Computed values

Calculations on the substitutional-interstitial W-H pair (W on the Ru site) in Ru in P6$_{3}$/mmc, hexagonal (96-site supercell) with r2SCAN (remark: not checked against measurements; only an order of magnitude, with no vibrational entropy) yield a log₁₀ K$_{eq}$ for the pairing reaction X + Y ⇌ XY at 100 °C (dilute limit, concentrations normalized per host atom) of 1.5 and a log₁₀ K$_{eq}$ for the pairing reaction X + Y ⇌ XY at 400 °C (dilute limit, concentrations normalized per host atom) of 1.4.

With PBEsol ΔSCF on r²SCAN+rVV10 geometries, we obtain for a C atom (bonded to 3 H and C; C-C 1.48 Å) of intact adsorbed acetylacetone (enol) on fluorinated anatase TiO$_{2}$(101) surface holding 5.2 bridging and 5.2 terminal F per nm² (coverage 0.86 per nm²) (remark: its lab check passed, but had no case like this; a bond of the surface opens) a C 1s binding energy (referenced to the vacuum level of the adsorbate-free surface, calibrated to one measured line) of 291.99 eV.

With r2SCAN, we obtain for Si on Al's site next to Zn on Al's site in α-Al2O3 in R-3c (in its lowest form at each charge) (remark: the pair may not be bound; not checked against measurements) an algebraically smallest eigenvalue of P$_{ij}$, the elastic dipole tensor, in the -2 charge state with E$_{F}$ at the valence-band edge (positive if the crystal expands) of 8.2 eV, a middle principal elastic dipole moment at charge -2, Fermi level at VBM (sign convention: positive expands the crystal) of 30.4 eV and a largest eigenvalue of the defect force-dipole tensor at charge -2, with the Fermi level at the valence band edge (positive when the defect expands the lattice) of 34.0 eV.

With DD-PBE0 on HSE06 geometries, we obtain for Zn on Si's site in 3C-SiC in F-43m (3C polytype, charge 0, spin 1, about C3v symmetry) (remark: such values missed their lab check; not corrected for spin contamination) a spin-spin contribution to the zero-field splitting D of 1818 MHz and a magnitude of the transverse zero-field splitting from dipolar spin-spin coupling alone of 0.00 MHz.

With BEEF-vdW on rev-vdW-DF2 geometries, we obtain for an ordered monolayer of the phosphonic acid C10H6F17O3P (R-PO(OH)2 → RPO3H* + H*, R = 1H,1H,2H,2H-perfluorodecyl, H* on a surface anion) on bare tetragonal SrTiO3(001), TiO2-ended (remark: not checked against measurements; a small difference, which magnifies errors) a reaction energy ΔE$_{r}$ per molecule inserted into the monolayer (from 1.65 to 2.20 molecules/nm², negative if downhill) of -2.9 eV and a reaction energy ΔE$_{r}$ per molecule inserted into the monolayer (from 2.20 to 3.30 molecules/nm², negative if downhill) of -3.7 eV.

With TASK on r²SCAN geometries, we obtain for bulk GaSb (F-43m) in which 1.56% of the antimony sites are occupied by tellurium (impurity density 2.7×10²⁰ cm⁻³) (periodic array of neutral dopants, at the undoped r2SCAN+rVV10 lattice, no spin-orbit coupling) (remark: the same calculation in HSE06 missed its lab check) a calculated host band gap change from the same number of free electrons alone (jellium countercharge, no dopant atoms) of -0.001 eV.

With optB88-vdW//rev-vdW-DF2, we obtain for the reaction Al(CH3)3* → Al(CH3)2* + CH3* on Al-terminated θ-CuAl2(001) precovered with 1.1 iPr-amd per nm² (1.83 nm² cell, iPr-amd: N,N'-diisopropylacetamidinate) (remark: the same calculation in rev-vdW-DF2 missed its lab check on clean surfaces' barriers; the clean surface's cell may differ in width) a transition-state destabilization relative to the clean surface, both energies referenced to the gas (positive = less stable) of 0.08 eV.

Calculations on Mn substituting for Hf in ordered Hf$_{0.5}$Zr$_{0.5}$O$_{2}$ in P-1, triclinic (an ordered alloy) with HSE06 (remark: the carriers may be the host's own; a charge may not be stable; this method missed its lab check) yield a maximum stable charge state, q$_{max}$ of 3 e.

Calculations on the elementary step SiH$_{4}$* → SiH$_{3}$* + H* on CoSi(100) (Co/Si termination, CH$_{2}$CHCH$_{2}$ precoverage 3.4 nm⁻²) (1.17 nm² cell) with harmonic transition-state theory on r²SCAN+rVV10//rev-vdW-DF2 (remark: the same calculation in rev-vdW-DF2 missed its lab check on clean surfaces' barriers; the layer rearranges into a higher form than its reference, and a lower one may exist; it may split as it lands; the slab's lower magnetic state isn't used) yield a log10 k$_{f}$(200 °C) in s⁻¹ of 11.7, a log10 k$_{f}$(300 °C) in s⁻¹ of 11.9 and a log10 k$_{f}$(400 °C) in s⁻¹ of 12.1.

With r²SCAN+rVV10, we obtain for the ligand transfer F* + SOCl2 → Cl* + SOFCl, which hands Cl to a top La atom (originally bonded to 9 F) on (0001) LaF$_{3}$ surface (1.33 nm² cell) a Cl-La separation at the saddle point (bond formed in the reaction) of 2.77 Å, a S-F separation at the saddle point (bond formed in the reaction) of 1.87 Å, an interatomic S-Cl distance in the activated complex (bond cleaved by the reaction) of 3.08 Å, a F-La distance at the transition state, a bond that the reaction breaks, shorter of two of 2.56 Å, a F-La distance at the transition state, a bond that the reaction breaks, longer of two of 2.89 Å and a lower-bound estimate of the imaginary harmonic frequency at the transition state of 220 cm^-1.

With DD-r²SCAN, we obtain for Si substituting for B in h-BN in P6$_{3}$/mmc, hexagonal (net spin 0 μB at charge +1 and 1 μB at charge 0) (remark: such values missed their lab check) a Franck–Condon relaxation energy in charge state +1 after a vertical transition from charge state 0 of 1.92 eV.

With RPBE on PBEsol geometries, we obtain for Ir solute substituting for Nb at the screw dislocation with Burgers vector 1/2⟨111⟩ in Nb in Im-3m, cubic (Burgers vector 1/2⟨111⟩, line along ⟨111⟩, one defect per 8.5 Å of line) (remark: the same calculation in r2SCAN missed its lab check in other metals; only the best place tried, as it's hardly bound or is repelled) an E$_{b}$ to the dislocation, positive if attractive of -0.06 eV.

Calculations on the aqueous cleavage of the Si-O bond of Si(CH=CH2)(CH3)2-OSiH3 (a cluster model of a silylated oxide or low-k film) by HF with H3O⁺ (3 further explicit waters, etchant at 1 mol/L, its parts already together, direct path with no adduct) with r²SCAN-D4/SMD//B3LYP-D4 (remark: this method missed its lab check) yield a largest free energy barrier at 25 °C measured from the reactants or any preceding minimum of 83.7 kJ/mol and a log10 of the pseudo-first-order Eyring rate constant per bond in s⁻¹ at 25 °C and 1 mol/L preassociated etchant of -1.9.

Calculations on an O atom (bonded to 3 In and 1 Zn; 2.91 Å from the defect) at an O vacancy holding one H (charge +1; as H on metal; the missing O was bonded to 2 In and 1 Zn; nearest metals Zn at 1.9 Å, In at 2.2 Å, In at 2.6 Å, Zn at 2.7 Å and In at 3.3 Å) in amorphous In-Zn oxide (In:Zn = 5:1) with LAK on r²SCAN geometries (remark: such values missed their lab check; a learned potential made the glass; includes a lasting rearrangement of the glass) yield a ¹⁷O C_Q of 4.32 MHz.

Calculations on a shorted capacitor of polar (Pca21) HfO2 (001) between N-ended NbN(111) electrodes (8 cation planes thick, rock-salt NbN strained to fit the film, abrupt single-domain model, polarization counted from cubic fluorite) with HSE06 band edges on the r²SCAN+rVV10 line-up (remark: this method missed its lab check; an electrode reconstructed) yield a φ$_{Bp}$ at the interface where P points from the film into the electrode of 1.45 eV.

Calculations on N$_{2}$O* → NO* + N* on acac-precovered Ir(111) (3.1 acac/nm²) (1.61 nm² cell, acac: acetylacetonate) with RPBE//rev-vdW-DF2 (remark: the layer has a lower arrangement that the search missed; the barrier may be far too high, as the path may not begin at the reactant's lowest pose; the search may have missed a lower arrangement of the layer) yield a saddle-point energy with respect to the gaseous reactant of 1.36 eV.

Calculations on an extra V atom in amorphous MoN (relaxed from the largest voids, mean over sites) with r2SCAN (remark: this method missed its lab check; a learned potential made the glass; single hops understate the barrier to diffusion) yield a lowest single-hop migration barrier of 1.22 eV and a transition-state solution energy for the easiest hop, relative to bulk vanadium of 0.10 eV.

With HSE06, we obtain for Au on Ga's site in beta-Ga2O3 in C2/m (on the Ga site with 6 O neighbours at a mean 2.00 Å, net spin 1 μB at charge -1 and 0 μB at charge -2) (remark: it has rearranged away from the named sites; a lower electronic state was found; one vibration describes it poorly; such barriers missed their lab check, and real ones can be far lower) a classical electron-capture energy barrier from the crossing of the configuration-coordinate curves, initial charge -1 of 0.46 eV and a Marcus barrier for conduction-band electron capture by the -1 charge state of 0.19 eV.

With DD-PBE0 on HSE06 geometries, we obtain for the complex formed by Al substituting for Ga and F substituting for N in GaN (charge +1, spin 1/2, about Cs symmetry, nucleus: Ga with 4 N at 1.94 to 1.95 Å, 3.13 Å from the atom with the most spin, mean of 2 alike) (remark: this charge is never the stable one) a N↑ − N↓ in the atom's Voronoi cell of 0.008 electrons.

Calculations on a surface In atom (bonded to 5 O, and to Cl of the adsorbate; 1.3 Å below the adsorbate-free surface's top heavy atom) beside reacted SiMe3Cl (split into C3H9FSi (with F from the slab, with no bond to the surface) and Cl (on In)) on bixbyite In$_{2}$O$_{3}$(111) fluorinated to 3.4 bridge-bonded F atoms nm⁻² (coverage 0.56 per nm²) with HSE06 ΔSCF on r²SCAN+rVV10 geometries (remark: its lab check passed, but had no case like this; its calibration, in a metal, may not carry over; other products may be lower) yield an In 3d5/2 binding energy (referenced to the vacuum level of the adsorbate-free surface, calibrated to one measured line) of 450.09 eV.

With PBEsol on r²SCAN geometries, we obtain for Nb substituting for Ti in Ti$_{2}$AlC in P6$_{3}$/mmc, hexagonal (remark: not checked against measurements) a solution energy of Nb relative to bulk Nb and bulk Ti of 0.24 eV.

Calculations on the etch step (*O)SiF3 + H2O(g) → *OH + SiF3(OH)(g) (H2O breaking the last Si-O back bond; once the site has reacted with 3 HF) on clean α-quartz SiO$_{2}$(0001) with siloxane-bridge termination (1.44 nm² cell) with r²SCAN+rVV10 (remark: one edge is a state of the slab's back) yield a vacuum-aligned HOMO level of the starting slab of -8.59 eV, a position of the slab's lowest empty level prior to reaction, with the vacuum level set to zero of -2.35 eV and a vacuum-aligned highest occupied level of the product slab, free of gaseous products of -8.23 eV.

Calculations on an O atom (bonded to 1 Ga and 3 Zn; 3.30 Å from the defect) at an O vacancy holding one H (charge -1; as H on metal; the missing O was bonded to 1 In, 1 Ga and 2 Zn; nearest metals Ga at 1.7 Å, Zn at 1.9 Å, Zn at 1.9 Å, In at 2.6 Å and Ga at 3.2 Å) in amorphous oxide with a metal composition of In:Ga:Zn = 4:2:3 with LAK on r²SCAN geometries (remark: such values missed their lab check; a learned potential made the glass; metals trap two of the electrons, and in HSE06 such forms are almost never as stable as charge +1) yield a ¹⁷O C_Q of 2.41 MHz.

Calculations on SiHCl$_{3}$* → SiCl$_{3}$* + H* on F-precovered, Si-terminated tetragonal MoSi$_{2}$(112) (14.5 F/nm²) (1.24 nm² cell) with r²SCAN+rVV10//rev-vdW-DF2 (remark: the same calculation in rev-vdW-DF2 missed its lab check on clean surfaces' barriers; the surface itself rearranges; the layer has a lower arrangement that the search missed; the layer rearranges into a higher form than its reference, and a lower one may exist; may include a further rebuilding of the surface) yield a forward barrier E$_{a}$,fwd, referenced to the adsorbed reactant of 1.65 eV.